## NaSrRhF₆ in P312
HSE06 results
heat of formation: -2.87 eV atom⁻¹

## BaRuNi₃O₈ in R3̄m
SevenNet-0 (machine-learned potential) results
V/N: 14.4 Å3/atom

## zinc molybdenum oxide (ZnMoO₄) in I4₁/a
PBEsol results
heat of formation: -1.77 eV atom⁻¹
measured: ZnMoO4 (P-1): formation enthalpy -1139.7 kJ/mol

## zinc orthosilicate (Zn₂SiO₄) in I4̄2d, at 5 GPa
HSE06+BSE results
refractive index at 589 nm including excitonic effects: 1.852
measured: Zn2SiO4 (willemite, R-3) at ambient pressure: refractive index 1.691 (at 589 nm)

## delta-AuSn in P63/mmc
PET-OMat-S (machine-learned potential) results
bulk modulus: 67 GPa

## LuCrRh₆ in P4/mmm
MACE-MPA-0 (machine-learned potential) results
bulk modulus: 202 GPa

## BiSb₃P₄Se₄ in P1
MACE-MPA-0+D3(BJ) (machine-learned potential) results
remark: without LO-TO splitting
maximum zone-center phonon frequency (no LO-TO splitting): 326 cm-1

## LaCoSi2 in Cmcm
r2SCAN results
V/N: 17.9 Å3/atom